DFT results

| Compound | Case | Functional | Remark | Result |
|---|---|---|---|---|
| bare α-Al2O3 (0001) substrate | surface Al atom (bonded to 5 O; 0.7 Å below the adsorbate-free surface's top heavy atom) beside intact adsorbed SnCl4, coverage 0.73 per nm² | HSE06 ΔSCF on r²SCAN+rVV10 geometries | its lab check passed, but had no case like this; partly dissociated, with a bond stretched by over 18%; its calibration, in a metal, may not carry over; at best metastable, as a reacted form is lower | E_B(Al 2p3/2) (adsorbate-free surface E_vac = 0, calibrated to one experimental line) 78.42 eV |
| clean (10-10) surface of AlN | surface Al atom (bonded to H and 3 N; level with the adsorbate-free surface's top heavy atom) beside intact adsorbed SiHCl3, coverage 1.08 per nm² | HSE06 ΔSCF on r²SCAN+rVV10 geometries | its lab check passed, but had no case like this; partly dissociated, with a bond stretched by over 18%; its calibration, in a metal, may not carry over; at best metastable, as a reacted form is lower | E_B(Al 2p3/2) (adsorbate-free surface E_vac = 0, calibrated to one experimental line) 78.65 eV |
| clean Al(111) | surface Al atom (bonded to 6 Al, and to C of the adsorbate; 0.6 Å above the adsorbate-free surface's top heavy atom) beside reacted GaEt3 (split into C4H10Ga (on Al) and C2H5 (on Al)), coverage 0.91 per nm² | RPBE ΔSCF on r²SCAN+rVV10 geometries | its lab check passed, but had no case like this; other products may be lower | E_B(Al 2p3/2) (E_F = 0, calibrated to one experimental line) 72.52 eV; ΔE_B(Al 2p3/2) relative to the substrate line -0.12 eV |